Simulation summary

[DFT (r2SCAN)] Sc2VNi9 in P4/mmm: number of electrons in occupied 3d states per Sc atom = 2.1, mean energy of the filled scandium 3d states measured from the Fermi level = -2.55 eV, number of electrons in occupied 3d states per V atom = 3.9, mean energy of the filled vanadium 3d states measured from the Fermi level = -2.78 eV, number of electrons in occupied 3d states per Ni atom = 8.9, mean energy of the filled nickel 3d states measured from the Fermi level = -1.94 eV
[r²SCAN+rVV10] orthorhombic CeRa3Se7 in Imm2, no. 44: average Bader charge of Ra = 1.48 e, average Bader charge of Ce = 1.86 e, average Bader charge of Se = -0.90 e
[r²SCAN+rVV10] Cs2VAs2 in Ibam: average Bader charge of Cs = 0.73 e, average Bader charge of V = 1.14 e, average Bader charge of As = -1.30 e
[r²SCAN+rVV10] GaZr4Se8 in R-3m: ħω_p (intraband, unscreened) = 2.12 eV, lowest principal unscreened plasma frequency = 0.84 eV, lowest plasmon frequency = 18.37 eV, solar energy absorption of an opaque layer = 65 %, T_lum (film thickness 10 nm) = 32 %, hyperbolic bandwidth = 0.21 eV
[r²SCAN+U+rVV10 shifted to the HSE06 gap] triclinic Ni(NO3)2·6H2O in P-1, no. 2: long-wavelength refractive index = 1.58, clamped-ion dielectric permittivity ε(∞) = 2.48, refractive index n (λ = 589 nm) = 1.59, long-wavelength birefringence = 0.198, Δn at 589 nm = 0.211, V-number = 50; vs experiment: refractive index 1.55 (middle principal value)
[DFT (r2SCAN)] triclinic CuK3O3 in P-1, no. 2: formation energy per atom = -1.23 eV per atom
[r²SCAN+rVV10] alpha-MoO3·H2O: electron density-of-states effective mass = 9.5 m₀, conduction-band effective DOS at 300 K = 7.4e+20 per cm³, spacing of the two lowest CBs = 0.01 eV, hole effective mass m_h* = 4.2 m₀, DOS effective mass m*_DOS (holes) = 6.5 m₀, effective DOS N_v (T = 300 K) = 4.2e+20 per cm³
[DFT (r2SCAN)] orthorhombic VGaO4 in Pnc2, no. 30: minimum vanadium–oxygen bond distance d_min = 1.71 Å, minimum gallium–oxygen bond distance d_min = 1.95 Å
[DFT (r2SCAN)] Zr2Ti4N3S3 in C2/c: calculated bandgap = 0.00 eV
[DFT (r2SCAN)] tetragonal MnLu2O2Se2 in P-4m2, no. 115: mean atomic volume = 18.2 Å^3/atom
[DFT (r2SCAN)] cubic Mn4VNb in F-43m, no. 216: abs. cross section per particle volume (small sphere in water, 400–700 nm) = 10 μm²/μm³, abs. cross section per particle volume (small sphere in water, 700–1350 nm) = 3.6 μm²/μm³
[DFT (r2SCAN)] RbAu4In6 in P-6m2: ε_2^inter(3 eV) = 8.4, ε_2^inter(5 eV) = 3.0